{"formula": "bare W(110) slab", "case": "reaction HfCl4 → HfCl3* + Cl* at a full inhibitor layer of butyl(dimethylamino)dimethylsilane (bound by SiMe2(nBu)(NMe2) → SiC8H20N* + ½ H2; 2.0 per nm²), supercell area of 1.48 nm²", "xc": "r2SCAN+rVV10", "remark": "not checked against measurements; from a constrained structure, not a true saddle; the inhibitors move aside, over an unknown barrier; the top may be a constrained point on the way into the layer", "transition-state energy (relative to the separated reactants) [eV]": -0.72, "shift of the transition-state energy by the inhibitor (inhibited less uninhibited surface, each at its best site) [eV]": 2.30}
{"formula": "amorphous Si3N4 with 4.3 NH2 and 4.3 NH per nm²", "case": "reaction Ru(tmm)(CO)3 → Ru(tmm)(CO)2* + CO (Ru(tmm)(CO)3 = tricarbonyl(trimethylenemethane)ruthenium) at a full inhibitor layer of pivalic acid (bound by tBuCOOH + NH2* → C5H9O2* + NH3; 3.4 per nm²), less one molecule per cell,, 1.16 nm² cell", "xc": "r2SCAN+rVV10", "remark": "not checked against measurements; an unconfirmed saddle; its edge-sharing tetrahedra may be unusually reactive; one patch of a glass that a learned potential made; the slab has a lower form", "transition-state energy (relative to the separated reactants) [eV]": 2.05, "activation barrier (from the adsorbed state) [eV]": 2.78, "shift of the transition-state energy by the inhibitor (inhibited less uninhibited surface, each at its best site) [eV]": 1.13}
{"formula": "non-crystalline SiC hydrogenated to 42 at.% H (cell formula Si₄₀C₄₄H₆₀)", "case": "reaction Si-Si + HCl → Si-Cl + H-Si of one molecule with one Si-Si bond, mean of representative bonds, n = 3", "xc": "r2SCAN on r2SCAN+rVV10 geometries", "remark": "barely checked against measurements; the glass is a bond-switching model; probably about 0.2 eV too low, to judge by coupled cluster on molecules; many such bonds gave no path", "transition-state energy (relative to the free gas and the empty glass) [eV]": 1.93, "activation barrier (from the molecule's lowest state beside the bond) [eV]": 1.50}
{"formula": "a-SiO₂ (4.1 OH/nm²)", "case": "reaction Ru(tmm)(CO)3 → Ru(tmm)(CO)2* + CO (Ru(tmm)(CO)3 = tricarbonyl(trimethylenemethane)ruthenium) at a full inhibitor layer of 2,2,6,6-tetramethyl-3,5-heptanedione (enol) (bound by Hthd + OH* → C11H19O2* + H2O; 1.4 per nm²), less one molecule per cell,, supercell area of 1.45 nm²", "xc": "r2SCAN+rVV10", "remark": "not checked against measurements; from a constrained structure, not a true saddle; one patch of a glass that a learned potential made; the constraint may raise the top; the slab has a lower form", "transition-state energy (relative to the separated reactants) [eV]": 1.51, "activation barrier (from the adsorbed state) [eV]": 2.32, "shift of the transition-state energy by the inhibitor (inhibited less uninhibited surface, each at its best site) [eV]": 0.47}
{"formula": "bare Mo(110)", "case": "reaction MoCp2H2 → MoH(C5H5)2* + H* (MoCp2H2 = bis(cyclopentadienyl)dihydridomolybdenum) at a full inhibitor layer of aniline (bound by aniline → C6H6N* + ½ H2; 2.6 per nm²), less one molecule per cell,, 1.54 nm² cell", "xc": "optB88-vdW//r2SCAN+rVV10", "remark": "not checked against measurements", "transition-state energy (relative to the separated reactants) [eV]": -1.49, "activation barrier (from the adsorbed state) [eV]": 0.59, "shift of the transition-state energy by the inhibitor (inhibited less uninhibited surface, each at its best site) [eV]": 1.26, "reaction energy (from the separated reactants to the adsorbed products) [eV]": -2.04}
{"formula": "low-k organosilicate glass (SiCOH) with a 2:3 CH3:Si ratio (Si₂₇C₁₈O₄₅H₅₄ supercell)", "case": "reaction Si-CH3 + HF → Si-F + CH4 of one molecule with one Si-CH3 bond, one bond chosen for a low TS, 1.83 Å long, coordination 3 O + 1 C at the attacked Si and 3 H + 1 Si at the leaving C, angles to the bond at that C 109°, 110°, 113°", "xc": "rev-vdW-DF2 on r2SCAN+rVV10 geometries", "remark": "barely checked against measurements; the glass is a bond-switching model; probably about 0.2 eV too low, to judge by coupled cluster on molecules", "transition-state energy (relative to the free gas and the empty glass) [eV]": 1.35, "activation barrier (from the molecule's lowest state beside the bond) [eV]": 1.68}
{"formula": "amorphous Al₂O₃ network", "case": "reaction Al-O + H2O → Al-OH + H-O of one molecule with one Al-O bond, for one 1.72 Å Al–O bond chosen for its low-energy transition state, attacked Al coordinated by 4 O, leaving O by 3 Al, Al–O–Al angles 127° and 148° to that bond", "xc": "PBE0-D3(BJ) on r2SCAN+rVV10 geometries", "remark": "barely checked against measurements; a learned potential made the glass; other bonds change too; probably about 0.2 eV too low, to judge by coupled cluster on molecules; the search is unsure in glasses with a metal; the attacked bond doesn't fully break; includes a lasting rearrangement of the glass; a higher saddle may lie on the way", "transition-state energy (relative to the free gas and the empty glass) [eV]": -0.38}
{"formula": "bare Ru(0001) slab", "case": "reaction MoO2Cl2 → MoOCl2* + O* at a full inhibitor layer of acetic acid (bound by AcOH → C2H3O2* + ½ H2; 7.6 per nm²), less one molecule per cell,, supercell area of 1.57 nm²", "xc": "r2SCAN+rVV10", "remark": "not checked against measurements; an unconfirmed saddle", "transition-state energy (relative to the separated reactants) [eV]": -0.40, "shift of the transition-state energy by the inhibitor (inhibited less uninhibited surface, each at its best site) [eV]": 2.67}
{"formula": "amorphous HfO2 with 6.7 OH per nm²", "case": "reaction O-H* + Ru(tmm)(CO)3 → O-Ru(CO)3(tmm·H)* (Ru(tmm)(CO)3 = tricarbonyl(trimethylenemethane)ruthenium) at a full inhibitor layer of aniline (bound by aniline + OH* → C6H6N* + H2O; 4.2 per nm²), 1.19 nm² cell", "xc": "optB88-vdW//r2SCAN+rVV10", "remark": "not checked against measurements; from a constrained structure, not a true saddle; one patch of a glass that a learned potential made", "transition-state energy (relative to the separated reactants) [eV]": 3.82, "activation barrier (from the adsorbed state) [eV]": 4.45, "shift of the transition-state energy by the inhibitor (inhibited less uninhibited surface, each at its best site) [eV]": 3.57}
{"formula": "bare Cu(111) slab", "case": "reaction Hf(OtBu)4 → C16H35HfO4* + H* (by C-H scission; Hf(OtBu)4 = tetrakis(tert-butoxo)hafnium) at a full inhibitor layer of pyridine (bound by pyridine → C5H4N* + ½ H2; 4.7 per nm²), supercell area of 1.48 nm²", "xc": "rev-vdW-DF2//r2SCAN+rVV10", "remark": "not checked against measurements; a higher saddle may lie on the way; the inhibitors move aside, over an unknown barrier", "transition-state energy (relative to the separated reactants) [eV]": 2.71, "activation barrier (from the adsorbed state) [eV]": 3.44, "shift of the transition-state energy by the inhibitor (inhibited less uninhibited surface, each at its best site) [eV]": 2.25}
{"formula": "amorphous WO3 with 4.1 OH per nm² (a model of tungsten's native oxide)", "case": "reaction C4H9S* + H2 → BuSH + H* at a full inhibitor layer of butanethiol (bound by BuSH + OH* → C4H9S* + H2O; 4.1 per nm²), 1.46 nm² cell", "xc": "HSE06-D3(BJ)//r2SCAN+rVV10", "remark": "r2SCAN+rVV10 missed its lab check on layers' densities and losses; one patch of a glass that a learned potential made", "transition-state energy (relative to the separated reactants) [eV]": 1.28, "largest barrier from a minimum on the path itself [eV]": 1.34, "reaction energy (from the separated reactants to the adsorbed products) [eV]": 0.48, "reaction energy (from the separated reactants to the separated products) [eV]": 1.20, "desorption energy of the gaseous product [eV]": 0.72}
{"formula": "otherwise H-covered 4H-SiC(000-1) with bilayer steps", "case": "reaction PH3(g) → PH2* + H* (dissociative adsorption) at two neighbouring atoms of a step's edge (bare Si and bare Si), 2.62 nm² cell", "xc": "RPBE//r2SCAN+rVV10", "remark": "r2SCAN+rVV10 missed its lab check on barriers; a barrierless path may exist; a spin crossing wasn't calculated; a structure isn't fully relaxed; its electronic state is in doubt", "transition-state energy (relative to the separated reactants) [eV]": 0.12}